| Formula | System | Functional | Remark | ΔE_rxn of passivation by atom exchange with molecular F₂ (< 0 if exothermic, mid-gap Fermi level in 4H-SiC) [eV] | Passivation reaction energy (negative if exothermic) from 2 HF, releasing H2 (Fermi level at mid-gap of 4H-SiC) [eV] |
|---|---|---|---|---|---|
| an O vacancy with added 2 F near the interface of SiO2 on the polar faces of 4H-SiC | 3.1 Å into the amorphous SiO2 from interface 1, the Si face, (0001), of 4H-SiC against SiO2 | HISS | one site in one model; its depth differs with its charge; not checked against measurements | -10.30 | -4.22 |